Simulation summary

With r²SCAN, we obtain for an O atom (bonded to 1 In, 1 Ga and 1 Zn; to 2 In, 1 Ga and 1 Zn without the defect; 3.42 Å from the defect) at an O vacancy with one H 2.1 Å away (charge -1; as H on metal; the missing O was bonded to 3 In; the metals nearest to the vacant site are In at 1.8 Å, In at 2.1 Å, In at 2.5 Å, In at 3.7 Å and In at 3.7 Å) in non-crystalline In–Ga–Zn oxide with [In]:[Ga]:[Zn] = 3:1:2 (remark: such values missed their lab check; a learned potential made the glass; the structure isn't a minimum in HSE06; it may ionize in a larger cell; metals trap two of the electrons, and in HSE06 such forms are almost never as stable as charge +1; the sign means little, as η is near 1) a C_Q(¹⁷O) of -4.30 MHz and an asymmetry parameter of the nuclear quadrupole interaction of 0.94.
Calculations on an O atom (bonded to 3 Ga; 3.53 Å from the defect) at an O vacancy (charge +2; the missing O was bonded to 2 Ga and 1 Zn; nearest metals Ga at 2.7 Å, Ga at 3.2 Å, Ga at 3.3 Å, Zn at 3.4 Å and Ga at 3.5 Å) in a-Ga-Zn-O (cation ratio Ga:Zn = 1:1) with r²SCAN (remark: such values missed their lab check; a learned potential made the glass; includes a lasting rearrangement of the glass) yield a C_Q(¹⁷O) of 5.23 MHz and an asymmetry parameter of the nuclear quadrupole interaction of 0.32.
With LAK on r2SCAN geometries, we obtain for an O atom (bonded to 3 In; 3.09 Å from the defect) at an O vacancy holding one H (charge -1; as H on metal; the missing O was bonded to 3 In; nearest metals In at 1.8 Å, In at 2.0 Å, In at 3.0 Å, In at 3.5 Å and Zn at 3.5 Å) in a-In-Zn-O (cation ratio In:Zn = 2:1) (remark: such values missed their lab check; a learned potential made the glass; it may ionize in a larger cell; metals trap two of the electrons, and in HSE06 such forms are almost never as stable as charge +1; includes a lasting rearrangement of the glass) a C_Q(¹⁷O) of 5.16 MHz.
Calculations on an O atom (bonded to 4 Zn; 2.64 Å from the defect) at an O vacancy (charge +2; the missing O was bonded to 4 Zn; nearest metals Zn at 1.9 Å, Zn at 2.2 Å, Zn at 2.4 Å, Zn at 2.7 Å and Zn at 2.9 Å) in non-crystalline In–Ga–Zn oxide with [In]:[Ga]:[Zn] = 1:1:2 with HSE06 on r2SCAN geometries (remark: such values missed their lab check; a learned potential made the glass) yield a C_Q(¹⁷O) of -1.73 MHz.
Calculations on an O atom (bonded to 4 In; 3.35 Å from the defect) at an O vacancy with one H 3.8 Å away (charge -1; as H on metal; the missing O was bonded to 3 In; the metals nearest to the vacant site are In at 1.8 Å, In at 1.9 Å, In at 2.2 Å, In at 3.5 Å and In at 3.5 Å) in amorphous In2O3 with r²SCAN (remark: such values missed their lab check; a learned potential made the glass; it may ionize in a larger cell; metals trap two of the electrons, and in HSE06 such forms are almost never as stable as charge +1) yield a C_Q(¹⁷O) of 2.06 MHz and an asymmetry parameter of the nuclear quadrupole interaction of 0.87.
With r²SCAN, we obtain for an O atom (bonded to 1 In, 1 Ga and 2 Zn; 2.87 Å from the defect) at an O vacancy (charge +2; the missing O was bonded to 2 In and 1 Ga; nearest metals Ga at 2.4 Å, In at 2.4 Å, In at 2.4 Å, Zn at 3.0 Å and In at 3.6 Å) in non-crystalline In–Ga–Zn oxide with [In]:[Ga]:[Zn] = 1:2:1 (remark: such values missed their lab check; a learned potential made the glass) a C_Q(¹⁷O) of 3.79 MHz and an asymmetry parameter of the nuclear quadrupole interaction of 0.80.
With LAK on r2SCAN geometries, we obtain for an O atom (bonded to 1 Ga and 2 Zn; to 1 Ga and 3 Zn without the defect; 1.58 Å from the defect) at an O vacancy holding two H (charge +2; as one H on metal and a hydroxyl; the missing O was bonded to 1 Ga and 3 Zn; nearest metals Zn at 1.7 Å, Zn at 2.0 Å, Zn at 2.9 Å, Ga at 3.0 Å and Zn at 3.1 Å) in a-Ga-Zn-O (cation ratio Ga:Zn = 1:2) (remark: such values missed their lab check; a learned potential made the glass; includes a lasting rearrangement of the glass) a C_Q(¹⁷O) of -2.80 MHz.
Calculations on an O atom (bonded to 3 In and 1 Zn at 1.95 to 2.47 Å) in a-In-Zn-O (cation ratio In:Zn = 5:1) (defect-free quenched configuration #5) with HSE06 on r2SCAN geometries (remark: such values missed their lab check; a learned potential made the glass; the sign means little, as η is near 1) yield a C_Q(¹⁷O) of 2.17 MHz.
With HSE06 on r2SCAN geometries, we obtain for an O atom (bonded to 3 Ga at 1.85 to 2.04 Å) in a-In-Ga-O (cation ratio In:Ga = 1:1) (defect-free quenched configuration #7) (remark: such values missed their lab check; a learned potential made the glass) a C_Q(¹⁷O) of 4.87 MHz.
Calculations on an O atom (bonded to 4 Zn at 1.96 to 2.03 Å) in non-crystalline In–Ga–Zn oxide with [In]:[Ga]:[Zn] = 2:1:3 (defect-free quenched configuration #4) with HSE06 on r2SCAN geometries (remark: such values missed their lab check; a learned potential made the glass) yield a C_Q(¹⁷O) of 3.55 MHz.
Calculations on an O atom (bonded to 2 Ga and 1 Zn at 1.85 to 2.05 Å) in amorphous Ga-Zn oxide (Ga:Zn = 2:1) (defect-free, quenched sample 3) with HSE06 on r2SCAN geometries (remark: such values missed their lab check; a learned potential made the glass; the sign means little, as η is near 1) yield a C_Q(¹⁷O) of -4.91 MHz.
Calculations on an O atom (bonded to 2 In and 1 Zn; 3.33 Å from the defect) at two interstitial H from a split H2 (charge 0; as one H on metal and a hydroxyl; the metals nearest to either H are Zn at 1.6 Å, In at 2.7 Å, In at 2.8 Å, Zn at 2.8 Å and In at 3.1 Å) in non-crystalline In–Ga–Zn oxide with [In]:[Ga]:[Zn] = 2:1:2 with LAK on r2SCAN geometries (remark: such values missed their lab check; a learned potential made the glass) yield a C_Q(¹⁷O) of 5.41 MHz.
Calculations on an O atom (bonded to 4 Zn at 1.89 to 2.05 Å) in a-In-Zn-O (cation ratio In:Zn = 1:5) (defect-free quenched configuration #5) with r²SCAN (remark: such values missed their lab check; a learned potential made the glass) yield a C_Q(¹⁷O) of -1.88 MHz and an asymmetry parameter of the nuclear quadrupole interaction of 0.84.
With r²SCAN, we obtain for an O atom (bonded to 1 In and 3 Zn; 3.08 Å from the defect) at an O vacancy (charge 0; the missing O was bonded to 1 In and 3 Zn; nearest metals Zn at 1.5 Å, Zn at 1.5 Å, In at 2.1 Å, Zn at 2.5 Å and Zn at 3.0 Å) in amorphous In-Zn oxide (In:Zn = 1:3) (remark: such values missed their lab check; a learned potential made the glass; it may ionize in a larger cell) a C_Q(¹⁷O) of 4.28 MHz and an asymmetry parameter of the nuclear quadrupole interaction of 0.76.
With LAK on r2SCAN geometries, we obtain for an O atom (bonded to 1 In, 2 Ga and 1 Zn; 2.66 Å from the defect) at an O vacancy holding one H (charge -1; as H on metal; the missing O was bonded to 2 In and 1 Zn; nearest metals In at 1.8 Å, In at 1.9 Å, Zn at 2.2 Å, Ga at 2.8 Å and Ga at 3.0 Å) in amorphous form of InGaZnO$_{4}$ (remark: such values missed their lab check; a learned potential made the glass; the structure isn't a minimum in HSE06; it may ionize in a larger cell; metals trap two of the electrons, and in HSE06 such forms are almost never as stable as charge +1; the sign means little, as η is near 1) a C_Q(¹⁷O) of -3.31 MHz.
Calculations on an O atom (bonded to 2 Ga and 1 Zn; 3.11 Å from the defect) at interstitial H (charge +1; as a hydroxyl; nearest metals Ga at 2.4 Å, Zn at 2.6 Å, Ga at 2.6 Å, Zn at 3.1 Å and Ga at 3.1 Å) in amorphous Ga-Zn oxide (Ga:Zn = 5:1) with HSE06 on r2SCAN geometries (remark: such values missed their lab check; a learned potential made the glass; includes a lasting rearrangement of the glass) yield a C_Q(¹⁷O) of 6.21 MHz.
Calculations on an O atom (neighbours Ga at 1.88 Å (which has 5 O), In at 2.06 Å (5 O), In at 2.29 Å (6 O), In at 2.39 Å (6 O); 2.56 Å from the defect) at interstitial H (charge -1; as H on metal; nearest metals In at 1.7 Å, Ga at 2.6 Å, In at 2.8 Å, In at 3.0 Å and In at 3.4 Å) in a-In-Ga-O (cation ratio In:Ga = 2:1) with r²SCAN (remark: such values missed their lab check; a learned potential made the glass; usually not the lowest form at this charge; includes a lasting rearrangement of the glass; the sign means little, as η is near 1) yield a C_Q(¹⁷O) of -2.89 MHz and an asymmetry parameter of the nuclear quadrupole interaction of 0.98.
With HSE06 on r2SCAN geometries, we obtain for an O atom (bonded to 2 Ga and 1 Zn; 3.14 Å from the defect) at an O vacancy (charge 0; the missing O was bonded to 2 Ga and 1 Zn; nearest metals Ga at 1.5 Å, Ga at 1.6 Å, Zn at 2.4 Å, Ga at 3.3 Å and Zn at 3.5 Å) in non-crystalline In–Ga–Zn oxide with [In]:[Ga]:[Zn] = 1:3:6 (remark: such values missed their lab check; a learned potential made the glass) a C_Q(¹⁷O) of 4.76 MHz.
With r²SCAN, we obtain for an O atom (neighbours Ga at 1.84 Å (which has 4 O), Ga at 1.98 Å (3 O), In at 2.22 Å (6 O); 3.14 Å from the defect) at an O vacancy (charge 0; the missing O was bonded to 1 In and 2 Ga; nearest metals In at 1.8 Å, Ga at 1.8 Å, Ga at 3.0 Å, Ga at 3.1 Å and Ga at 3.5 Å) in a-In-Ga-O (cation ratio In:Ga = 1:5) (remark: such values missed their lab check; a learned potential made the glass) a C_Q(¹⁷O) of -4.95 MHz and an asymmetry parameter of the nuclear quadrupole interaction of 0.83.
With r²SCAN, we obtain for an O atom (bonded to 3 In and 2 Zn at 2.02 to 2.42 Å) in a-In-Zn-O (cation ratio In:Zn = 1:2) (defect-free quenched configuration #4) (remark: such values missed their lab check; a learned potential made the glass) a C_Q(¹⁷O) of -2.46 MHz and an asymmetry parameter of the nuclear quadrupole interaction of 0.38.
Calculations on an O atom (bonded to 2 In, 1 Ga and 1 Zn; 3.50 Å from the defect) at two interstitial H from a split H2 (charge 0; as one H on metal and a hydroxyl; the metals nearest to either H are Zn at 1.7 Å, Zn at 1.8 Å, In at 2.7 Å, Zn at 2.7 Å and Zn at 2.7 Å) in non-crystalline In–Ga–Zn oxide with [In]:[Ga]:[Zn] = 5:1:6 with HSE06 on r2SCAN geometries (remark: such values missed their lab check; a learned potential made the glass; the sign means little, as η is near 1) yield a C_Q(¹⁷O) of 1.91 MHz.
With r²SCAN, we obtain for an O atom (of a hydroxyl; neighbours Ga at 1.86 Å (which has 4 O), In at 2.21 Å (6 O); H at 1.027 Å; 1.03 Å from the defect) at interstitial H (charge -1; as a hydroxyl; nearest metals Ga at 2.3 Å, Zn at 2.6 Å, In at 2.7 Å, Ga at 2.7 Å and Ga at 3.0 Å) in non-crystalline In–Ga–Zn oxide with [In]:[Ga]:[Zn] = 3:2:1 (remark: such values missed their lab check; a learned potential made the glass; it may ionize in a larger cell; metals trap two of the electrons, and in HSE06 such forms are almost never as stable as charge +1) a C_Q(¹⁷O) of 4.26 MHz and an asymmetry parameter of the nuclear quadrupole interaction of 0.59.
With LAK on r2SCAN geometries, we obtain for an O atom (bonded to 4 In; 3.44 Å from the defect) at an O vacancy (charge +2; the missing O was bonded to 2 In and 1 Zn; nearest metals Zn at 1.7 Å, In at 2.5 Å, In at 2.6 Å, In at 3.4 Å and In at 3.5 Å) in non-crystalline In–Ga–Zn oxide with [In]:[Ga]:[Zn] = 10:1:1 (remark: such values missed their lab check; a learned potential made the glass; the sign means little, as η is near 1) a C_Q(¹⁷O) of 1.65 MHz.
With r²SCAN, we obtain for an O atom (bonded to 3 In; 2.88 Å from the defect) at an O vacancy with one H 2.5 Å away (charge -1; as H on metal; the missing O was bonded to 4 In; the metals nearest to the vacant site are In at 1.9 Å, In at 2.0 Å, In at 2.0 Å, In at 2.4 Å and In at 3.7 Å) in non-crystalline In–Ga–Zn oxide with [In]:[Ga]:[Zn] = 4:1:1 (remark: such values missed their lab check; a learned potential made the glass; the structure isn't a minimum in HSE06; it may ionize in a larger cell; metals trap two of the electrons, and in HSE06 such forms are almost never as stable as charge +1; includes a lasting rearrangement of the glass) a C_Q(¹⁷O) of 5.51 MHz and an asymmetry parameter of the nuclear quadrupole interaction of 0.28.
Calculations on an O atom (bonded to 1 In and 2 Ga; 3.48 Å from the defect) at interstitial H (charge -1; as a hydroxyl; nearest metals Ga at 2.3 Å, Zn at 2.5 Å, In at 2.6 Å, Ga at 3.1 Å and In at 3.1 Å) in non-crystalline In–Ga–Zn oxide with [In]:[Ga]:[Zn] = 2:3:1 with HSE06 on r2SCAN geometries (remark: such values missed their lab check; a learned potential made the glass; metals trap two of the electrons, and in HSE06 such forms are almost never as stable as charge +1; includes a lasting rearrangement of the glass) yield a C_Q(¹⁷O) of 5.39 MHz.
With HSE06 on r2SCAN geometries, we obtain for an O atom (bonded to 4 Zn; 3.91 Å from the defect) at interstitial H (charge -1; as a hydroxyl; nearest metals Ga at 2.5 Å, Zn at 2.6 Å, Zn at 2.6 Å, Zn at 2.9 Å and Ga at 2.9 Å) in amorphous In-Ga-Zn oxide (In:Ga:Zn = 1:1:4) (remark: such values missed their lab check; a learned potential made the glass; it may ionize in a larger cell; metals trap two of the electrons, and in HSE06 such forms are almost never as stable as charge +1) a C_Q(¹⁷O) of -2.70 MHz.
Calculations on an O atom (bonded to 3 Ga; 3.42 Å from the defect) at interstitial H (charge +1; as a hydroxyl; nearest metals Ga at 2.4 Å, Ga at 2.4 Å, Ga at 2.8 Å, Zn at 2.9 Å and Ga at 3.0 Å) in non-crystalline In–Ga–Zn oxide with [In]:[Ga]:[Zn] = 1:4:1 with r²SCAN (remark: such values missed their lab check; a learned potential made the glass) yield a C_Q(¹⁷O) of -4.07 MHz and an asymmetry parameter of the nuclear quadrupole interaction of 0.63.
Calculations on an O atom (bonded to 2 In, 1 Ga and 1 Zn; 3.19 Å from the defect) at an O vacancy holding one H (charge +1; as H on metal; the missing O was bonded to 1 In and 2 Ga; nearest metals Ga at 1.9 Å, Ga at 2.2 Å, In at 2.8 Å, In at 3.4 Å and In at 3.5 Å) in non-crystalline In–Ga–Zn oxide with [In]:[Ga]:[Zn] = 3:1:1 with HSE06 on r2SCAN geometries (remark: such values missed their lab check; a learned potential made the glass) yield a C_Q(¹⁷O) of 3.47 MHz.
Calculations on an O atom (bonded to 3 Ga at 1.86 to 1.94 Å) in non-crystalline In–Ga–Zn oxide with [In]:[Ga]:[Zn] = 1:3:2 (defect-free quenched configuration #6) with HSE06 on r2SCAN geometries (remark: such values missed their lab check; a learned potential made the glass) yield a C_Q(¹⁷O) of 4.80 MHz.
With HSE06 on r2SCAN geometries, we obtain for an O atom (bonded to 3 Ga; 3.53 Å from the defect) at interstitial H (charge -1; as H on metal; nearest metals Ga at 1.6 Å, Ga at 2.8 Å, Ga at 2.9 Å, Ga at 3.0 Å and Ga at 3.2 Å) in amorphous form of Ga$_{2}$O$_{3}$ (remark: such values missed their lab check; a learned potential made the glass; usually not the lowest form at this charge) a C_Q(¹⁷O) of 6.59 MHz.